DFT results

At the hybrid DFT (HSE06) level, a neutral Te vacancy (site 2 of 2) in Bi3Te2Se (P-3m1) (36-atom cell) shows a calculated energy gap between occupied and unoccupied states of 0.121 eV.

According to SCAN, In4As3Sb (P-4m2, No. 115) has a calculated energy gap between occupied and unoccupied states of 0.000 eV.

According to hybrid DFT (HSE06), a neutral H-site vacancy in H6Cu3ZnO6Cl2 (P-3m1, No. 164) (calculated in a cell of 36 atoms) has a calculated energy gap between occupied and unoccupied states of 1.213 eV, a net spin magnetisation per cell of 5 μB and a largest on-site spin moment of 0.772 μB.

According to mBEEF, Au replacing Al in Mn2CoAl (F-43m, No. 216) (substituted fraction x = 1/8) (remark: doubtful: the moment doesn't fit the electron count, so bands are partly filled on this k-mesh) has a calculated energy gap between occupied and unoccupied states of 0.000 eV.

At the DFT-PBEsol level, Ge substituting for Ga (site 5 of 5) in InGa5As4Sb2 (P3m1) (1 in 15) shows a calculated energy gap between occupied and unoccupied states of 0.000 eV.

According to hybrid DFT (HSE06), P substituting for Mo in 2H-MoTe2 (P63/mmc) (1 in 8) has a calculated energy gap between occupied and unoccupied states of 0.000 eV.

According to DFT (r2SCAN), a neutral P-site vacancy (site 4 of 7) in In2Ga2Al3P7 (R3m, No. 160) (calculated in a cell of 42 atoms) has a calculated energy gap between occupied and unoccupied states of 0.000 eV.

According to DFT-PBEsol, Al replacing Cd (site 2 of 2) in Ba2Cd2As3 (C2/m, No. 12) (substituted fraction x = 1/12) has a calculated energy gap between occupied and unoccupied states of 0.000 eV.

At the DFT (r2SCAN) level, I replacing Te (site 1 of 7) in W4STe7 (P3m1, No. 156) (substituted fraction x = 1/28) shows a calculated energy gap between occupied and unoccupied states of 0.000 eV.

At the vdW-DF2 level, Sb replacing S in Li2PbSnS2Se2 (C2, No. 5) (substituted fraction x = 1/8) shows a calculated energy gap between occupied and unoccupied states of 0.164 eV.

At the hybrid DFT (HSE06) level, a neutral Nb-site vacancy (site 2 of 2) in TaNbP2 (Pc, No. 7) (calculated in a cell of 32 atoms) shows a calculated energy gap between occupied and unoccupied states of 0.000 eV.

According to DSH, Ga replacing Nb in fergusonite YNbO4 (C2/c, No. 15) (substituted fraction x = 1/4) has a calculated energy gap between occupied and unoccupied states of 3.838 eV, a net spin magnetisation per cell of 2 μB and a largest on-site spin moment of 0.832 μB.